At the r2SCAN level, zinc substituting for aluminum near the interface of amorphous Al2O3 on amorphous InGa3Zn2O8 (a-Al2O3 side, 0.2 Å from interface 2, site with 4 O nearest neighbors) (remark: one site in one model; shallow levels aren't counted) shows a lowest-formation-energy charge state with the Fermi level at the valence band edge of amorphous InGa3Zn2O8 of 1 e and a stable charge state with the Fermi level at the conduction band minimum of a-InGa3Zn2O8 of -1 e.